First-principles data

HSE06 run on Zr2Ga (P63/mmc, no. 194), neutral native zirconium interstitial, supercell size: 36 atoms, chemical potential limit: Ga-rich (remark: doubtful: it includes the strain energy of another functional's geometry) finished: energy of formation = 5.35 eV
r²SCAN+SOC run on In3AlP2Sb2 (Amm2, no. 38), neutral phosphorus on the antimony site (next to 2 Al and 2 In), 32-atom cell, chemical potentials of the pure elements (remark: doubtful: it includes the strain energy of another functional's geometry) finished: energy of formation = -0.29 eV
BEEF-vdW run on TaSn3S8 (P2/m, no. 10), neutral interstitial copper atom, 24-atom cell, chemical potentials of the pure elements (remark: doubtful: it includes the strain energy of another functional's geometry) finished: energy of formation = -0.02 eV
SOGGA11 run on Bi2Sb2SeTe5 (C2/m, no. 12), neutral interstitial fluorine atom, 30-atom cell, chemical potentials of the pure elements (remark: doubtful: it includes the strain energy of another functional's geometry) finished: energy of formation = -1.47 eV
LDA run on RbK2IrH6 (Fm-3m), neutral H vacancy, 30-atom cell, from the pure elements (remark: doubtful: it includes the strain energy of another functional's geometry) finished: energy of formation = 2.01 eV
r²SCAN+SOC run on La8P3NTe4 (R-3m, no. 166), neutral vacancy on the tellurium sublattice (site 2 of 2), 32-atom cell, chemical potentials of the pure elements (remark: doubtful: it includes the strain energy of another functional's geometry) finished: energy of formation = 4.16 eV
HSE06 run on Sn5Ge3Si4 (Pm, no. 6), neutral silicon on the tin site (site 5 of 5), 24-atom cell, chemical potentials of the pure elements (remark: doubtful: it includes the strain energy of another functional's geometry) finished: energy of formation = 0.01 eV
PET-OMAD-S (machine-learned potential) run on GeSiCSn (I212121), neutral Ge-on-Sn antisite, 32-atom cell, from the pure elements finished: energy of formation = -0.28 eV
r²SCAN run on RhCo5Ni2 (Pmmn, no. 59), neutral cobalt on the nickel site, 32-atom cell, chemical potentials of the pure elements finished: energy of formation = 0.15 eV
HSE06 run on Pt2PdZn4 (I4/mmm, no. 139), neutral zinc on the platinum site, 28-atom cell, chemical potentials of the pure elements (remark: doubtful: it includes the strain energy of another functional's geometry) finished: energy of formation = 1.73 eV
rVV10 run on TiClI2 (Cmcm, no. 63), neutral vacancy on the titanium sublattice, 32-atom cell, chemical potentials of the pure elements (remark: doubtful) finished: energy of formation = 1.92 eV
PBEsol run on Ir2HgO6 (P-31m, no. 162), neutral native iridium interstitial, 27-atom cell, chemical potentials of the pure elements (remark: doubtful) finished: energy of formation = 0.84 eV